First-principles data

## unsupported 6-cation-layer (101) slab cleaved from ferroelectric o-ZrO2 (Pca21), polar axis c, with 1 × (F⁻ added on the positive face and O replaced by F on the negative face) per 37 Å² cell
r²SCAN+rVV10 results
remark: not checked against measurements
in-plane surface stress τ in the direction of the 5.06 Å cell vector (positive in tension): 0.30 N/m
tension-positive surface stress at right angles to the cell's 5.06 Å side: 4.72 N/m
magnitude of the shear component of the surface stress along the 5.06 Å axis: 0.58 N/m

## unsupported 16-cation-layer (110) slab cleaved from ferroelectric o-Hf0.5Zr0.5O2 (Pca21), polar axis c, Hf and Zr in alternate planes, bare
r²SCAN+rVV10 results
remark: not checked against measurements
in-plane surface stress τ in the direction of the 5.06 Å cell vector (positive in tension): -2.41 N/m
tension-positive surface stress at right angles to the cell's 5.06 Å side: 0.94 N/m
magnitude of the shear component of the surface stress along the 5.06 Å axis: 0.02 N/m